Simulation summary

With RPBE//rev-vdW-DF2, we obtain for Mo(CH2CHCH2)Cp(CO)2 adsorbed on Mo(110) precovered with 4.6 O per nm² (slab area 1.75 × 10⁻¹⁴ cm² per cell) (remark: the same calculation in rev-vdW-DF2 missed its lab check on clean surfaces; it may split as it lands) a change in adsorbate binding energy from the clean surface (positive = weakened, negative = strengthened) of 0.58 eV.
With RPBE//rev-vdW-DF2, we obtain for CH3 adsorbed on Al-terminated θ-CuAl2(001) precovered with 1.1 iPr-amd per nm² (1.83 nm² cell, iPr-amd: N,N'-diisopropylacetamidinate) (remark: the same calculation in rev-vdW-DF2 missed its lab check on clean surfaces; the clean surface's cell may differ in width) a change in adsorbate binding energy from the clean surface (positive = weakened, negative = strengthened) of 0.00 eV.
With rev-vdW-DF2, we obtain for H<sub>2</sub> adsorbed on Si-terminated Mo<sub>3</sub>Si(110) with 8.9 × 10¹⁴ atoms/cm² of predeposited Si (slab area 1.35 × 10⁻¹⁴ cm² per cell) (remark: this method missed its lab check on clean surfaces; it binds differently on the clean surface) a change in adsorbate binding energy from the clean surface (positive = weakened, negative = strengthened) of 0.30 eV.
With r2SCAN+rVV10//rev-vdW-DF2, we obtain for adsorbed CH<sub>2</sub>CH<sub>2</sub>OH on Me-amd-precovered (2.5 nm⁻²) Rh(111) (1.57 nm² cell, Me-amd: N,N'-dimethylacetamidinate) (remark: the same calculation in rev-vdW-DF2 missed its lab check on clean surfaces; the slab's lower magnetic state isn't used; the clean surface's cell may differ in width) a change in adsorbate binding energy from the clean surface (positive = weakened, negative = strengthened) of 0.10 eV.
With r2SCAN+rVV10//rev-vdW-DF2, we obtain for adsorbed CH<sub>3</sub>CHOH on Me-amd-precovered (2.5 nm⁻²) Ir(111) (1.61 nm² cell, Me-amd: N,N'-dimethylacetamidinate) (remark: the same calculation in rev-vdW-DF2 missed its lab check on clean surfaces; the clean surface's cell may differ in width) a change in adsorbate binding energy from the clean surface (positive = weakened, negative = strengthened) of 0.30 eV.
Calculations on Co(Me-amd)2 adsorbed on Si-terminated CoSi2(111) precovered with 6.1 Co per nm² (1.49 nm² cell, Me-amd: N,N'-dimethylacetamidinate) with optB88-vdW//rev-vdW-DF2 (remark: the same calculation in rev-vdW-DF2 missed its lab check on clean surfaces; it binds differently on the clean surface) yield a change in adsorbate binding energy from the clean surface (positive = weakened, negative = strengthened) of -0.05 eV.
With RPBE//rev-vdW-DF2, we obtain for Ru(acac)3 on Ru(0001) with 15.7 preadsorbed Zn atoms per nm² (1.59 nm² cell, acac: acetylacetonate) (remark: the same calculation in rev-vdW-DF2 missed its lab check on clean surfaces; it binds differently on the clean surface) a change in adsorbate binding energy from the clean surface (positive = weakened, negative = strengthened) of -0.77 eV.
Calculations on H2 adsorbed on Ru/Si-terminated CsCl-type RuSi(110) precovered with 14.4 H per nm² (0.97 nm² cell) with rev-vdW-DF2 (remark: this method missed its lab check on clean surfaces; it binds differently on the clean surface) yield a change in adsorbate binding energy from the clean surface (positive = weakened, negative = strengthened) of 0.28 eV.